Calculated properties

Task: estimate the HSE06 hybrid DFT result for InSiTe3 [R-3].
Answer: net spin moment 0.00 μB per atom

Task: estimate the DFT (PBE) result for La2Pt2Sn [P4/mbm].
Answer: net spin moment 0.00 μB per atom

Q: What does DFT (PBE) give for YCu2Si2 [I4/mmm]?
A: The bulk elastic modulus is 117 GPa.

Q: What does r2SCAN+U give for Sr2CrOsO6 [R-3]?
A: The calculated minimum direct band gap is 1.77 eV.